r2SCAN predicts that Zr3Fe5Al (P6_3/mmc, No. 194) (remark: the magnetic order is undecided) has a largest atomic moment of 2.68 μB, a magnetisation of 0.31 T, a size of the spin polarisation at Fermi level of 9 % and a lead of parallel spins over the best other order of -9 meV per magnetic atom.
r2SCAN+U+rVV10 predicts that BiNi2TaRe2O14 (P3, No. 143) has a largest atomic moment of 1.72 μB, a magnetisation of 0.00 T and a lead of parallel spins over the best other order of -1 meV per magnetic atom.
r2SCAN predicts that RbTiVS4 (Cm, No. 8) has a largest atomic moment of 1.59 μB, a magnetisation of 0.00 T and a lead of parallel spins over the best other order of -7 meV per magnetic atom.
r2SCAN+U predicts that MnFeSnSb2(PO4)6 (R3, No. 146) (remark: the magnetic order is undecided) has a largest atomic moment of 4.30 μB and a lead of parallel spins over the best other order of 0.0 meV per magnetic atom.